{"compound": "C₇H₆ClNO₄S", "space_group": "P1̄", "system": "-1.5% uniaxial strain along [001]", "method": "rVV10", "remark": "doubtful: the cell may not be fully relaxed", "energy relative to the unstrained cell [meV/atom]": 0.121, "uniaxial stress, positive in tension [GPa]": -0.216}